## TmCrF6 (Fm-3m)
PBEsol+DMFT at 600 K results
remark: 4f levels left out
share of the density of states projected onto magnetic ions at the poorer gap edge in dynamical mean-field theory (0 if there is no gap or a wide band sets it): 84 %